Simulation summary

- GaAl2Sb2As (space group Cm): PBE0@PBE calculated minimum direct band gap 1.542 eV